DFT results

DFT-r2SCAN gives Ca2YPt (P4mm) a nearest neighbours (Y–Pt) of 2.91 Å, a nearest neighbours (Ca–Pt) of 3.14 Å and a nearest neighbours (Ca–Ca) of 3.58 Å.
r²SCAN+rVV10 predicts that Na2NpSnSe4 (P2/m) has a nearest neighbours (Np–Se) of 2.79 Å, a nearest neighbours (Sn–Se) of 2.95 Å and a nearest neighbours (Na–Se) of 2.98 Å.